DFT results

crystal; method; remark; result
the gas-phase reaction TeH(OMe) → TeH + OMe; PBE0-D3(BJ); "not checked against measurements; spin-orbit coupling is treated only roughly"; "bond dissociation enthalpy at 298 K 185.4 kJ mol⁻¹; reaction entropy at 298 K and 1 bar 136 J/(mol K)"
gas-phase reaction ZnH(NMe2) → Zn(NMe2) + H; PBE0-D3(BJ); -; "bond dissociation enthalpy at 298 K 325.5 kJ mol⁻¹; reaction entropy at 298 K and 1 bar 118 J/(mol K)"
gas-phase reaction SiHMe3 → SiMe3 + H; ωB97M(2)//PBE0-D3(BJ); -; bond dissociation enthalpy at 298 K 397.2 kJ mol⁻¹
gas-phase reaction SnPhCl3 → SnCl3 + Ph; ωB97M(2)//PBE0-D3(BJ); not checked against measurements; bond dissociation enthalpy at 298 K 330.7 kJ mol⁻¹
gas-phase reaction WCl5(AsH3) → WCl5 + AsH3; r2SCAN-D4//PBE0-D3(BJ); "this method missed its lab check; spin-orbit coupling is treated only roughly"; bond dissociation enthalpy at 298 K 43.1 kJ mol⁻¹
the gas-phase reaction BCl3(PH3) → BCl3 + PH3; ωB97M-V//PBE0-D3(BJ); this method missed its lab check; "bond dissociation enthalpy at 298 K 19.5 kJ mol⁻¹; Gibbs free energy change of the reaction at 298 K and 1 bar -24 kJ mol⁻¹; Gibbs free energy change of the reaction at 500 K and 1 bar -54 kJ mol⁻¹; Gibbs free energy change of the reaction at 700 K and 1 bar -82 kJ mol⁻¹"
gas-phase reaction AgCl(NMe3) → AgCl + NMe3; CCSD(T)//PBE0-D3(BJ); not checked against measurements; bond dissociation enthalpy at 298 K 144.3 kJ mol⁻¹
gas-phase reaction TiBr(NMe2)3 → Ti(NMe2)3 + Br; CCSD(T)//PBE0-D3(BJ); -; bond dissociation enthalpy at 298 K 430.6 kJ mol⁻¹